When Ca$_{2}$CuZn$_{4}$Ga$_{3}$ (space group P$\bar{4}$m2, No. 115) is calculated with DFT-r2SCAN, the absorptive part of the interband relative permittivity at 0.5 eV is 89, the absorptive part of the interband relative permittivity at 0.75 eV is 39, the absorptive part of the interband relative permittivity at 1 eV is 24, the absorptive part of the interband relative permittivity at 1.25 eV is 16, the absorptive part of the interband relative permittivity at 1.5 eV is 17 and the absorptive part of the interband relative permittivity at 2 eV is 13.
When Ca2YMgSe4 (space group P2/m) is calculated with DFT-r2SCAN, the absorptive part of the interband relative permittivity at 3 eV is 0.36 and the absorptive part of the interband relative permittivity at 5 eV is 7.1.